LaMg4NaSb4 [#10], using the NaMg4LaBi4 cell parameters | BLYP+D3 | hole effective mass (harmonic mean over directions): 0.251 m0
alpha-tungsten silicide, (001) biaxial strain, ε = -0.8% | PBE | cell parameter a: 3.203 Å | cell length c: 7.892 Å | density ρ: 9.842 g/cc | average nearest-neighbour interatomic distance: 2.616 Å | minimum distance from Si to its nearest neighbors: 2.616 Å | longest Si–neighbour distance in the first coordination sphere: 2.638 Å; vs lab value: unstrained WSi2 (MoSi2 type, I4/mmm): a = 3.212, c = 7.835 Å; unstrained WSi2 (tetragonal, I4/mmm): density = 9.87 g/cm³ (theoretical density)
Fe6O8Pt [#12] | PBE+U | atomic volume: 14.7 A^3/atom
Ga2Al3N5 [R3m], +1.5% shear strain between [11-20] and [1-100] | PBEsol | average nearest-neighbour interatomic distance: 1.900 Å | minimum distance from Al to its nearest neighbors: 1.887 Å | longest Al–neighbour distance in the first coordination sphere: 1.914 Å